1. tetragonal Nb$_{2}$Pt$_{9}$Zn in P4/mmm: r2SCAN N(E$_{F}$) including spin-orbit coupling 0.21 per eV per atom, cohesive energy per atom with spin-orbit coupling (SOC) 5.64 eV atom⁻¹